PBEsol predicts that Si: silicon with 1 In and 2 Si added, in charge state +2, structure 990dc6 has an energy from the start of -1.05 eV.